Simulation summary

1. cubic Pb2CuReO6 (Fm-3m): vdW-DF2 (remark: doubtful: the run may have ended in a false, metastable or unconverged electronic or spin state) density of electronic states g(E) within roughly 0.2 eV on either side of the Fermi level 0.568 states/eV per atom, largest local magnetic moment (spin contribution) 0.000 μB